DFT results

We ran DFT-r2SCAN on tetragonal GaTa$_{4}$P (P4/mcc) and found that its free-carrier plasma frequency is 2.54 eV, its square root of the mean-square Fermi velocity is 2.90 ×10⁵ m/s, its electrical resistivity times electron MFP is 24.3 ×10⁻¹⁶ Ω m², its ω$_{p}$,min is 2.52 eV, its maximum plasma frequency is 2.55 eV and its product of resistivity and electron mean free path along the most favourable axis is 23.2 ×10⁻¹⁶ Ω m².

We ran DFT-r2SCAN on ScSe (P63/mmc) and found that its free-carrier plasma frequency is 1.85 eV, its square root of the mean-square Fermi velocity is 3.22 ×10⁵ m/s, its electrical resistivity times electron MFP is 48.5 ×10⁻¹⁶ Ω m², its ω$_{p}$,min is 1.65 eV, its maximum plasma frequency is 2.21 eV and its product of resistivity and electron mean free path along the most favourable axis is 36.1 ×10⁻¹⁶ Ω m².